NiSbF in Pmn21 by r2SCAN -> normalized volume derivative of the magnetic moment, (V/M)(dM/dV) 1.14, bulk modulus 58.1 GPa
La4Si2Sb in I-42d by r2SCAN -> ρλ along the worst axis 50.9 ×10⁻¹⁶ Ω m²
Tl2RhBr6 in Fm-3m by r2SCAN+rVV10 -> mean Bader basin volume V_Bader of Tl 29.8 Å3, mean Bader basin volume V_Bader of Rh 13.9 Å3, mean Bader basin volume V_Bader of Br 30.5 Å3
Ba6AsP2 in C2/m by r2SCAN+rVV10 -> μ0M 0.026 T, electron spin polarisation at εF -17 %
Hf2MoIr in P4/mmm by r2SCAN -> average Hf Bader charge 1.43 e, average Mo Bader charge -0.79 e, average Ir Bader charge -2.07 e
Mg3Ag2Zn3 in Pmmm by r2SCAN -> CIELAB lightness L* 92, a* value -1, CIE 1976 b* coordinate 0.00, CIELAB chroma C* 1
GaZr4S8 in F-43m by r2SCAN -> volume per atom 22.1 Å3/atom
Nb2V5Mo4 in P-1 by r2SCAN -> imaginary dielectric function ε2 (interband only) at 0.5 eV 123, imaginary dielectric function ε2 (interband only) at 0.75 eV 58, imaginary dielectric function ε2 (interband only) at 1 eV 38, imaginary dielectric function ε2 (interband only) at 1.25 eV 33, imaginary dielectric function ε2 (interband only) at 1.5 eV 31, imaginary dielectric function ε2 (interband only) at 2 eV 28
Rb2RhNp2S6 in C2/m by HSE06 -> calculated energy band gap 0.98 eV
CaPd4Al3 in R-3m by r2SCAN -> ρλ along the worst axis 15.5 ×10⁻¹⁶ Ω m²
ordered Hf0.5Zr0.5Al in P4/mmm by r2SCAN -> average Hf Bader charge 0.64 e, average Zr Bader charge 0.76 e, average Al Bader charge -0.70 e
Sc2NiRu5B2 in P4/mbm by r2SCAN -> Sc 3d electron count per atom (filled states) 1.8, band center ε_3d − EF of occupied Sc states -2.35 eV, Ni 3d electron count per atom (filled states) 8.7, band center ε_3d − EF of occupied Ni states -2.06 eV, Ru 4d electron count per atom (filled states) 7.3, band center ε_4d − EF of occupied Ru states -2.57 eV